Within PBEsol, the (111) surface of Co (Fm-3m) (14.0 Å film) (remark: doubtful) is found to have a magnetocrystalline anisotropy (positive for an easy axis) of 0.027 meV/atom and a magnetocrystalline anisotropy per area of the film (positive for an easy axis) of 0.573 mJ/m².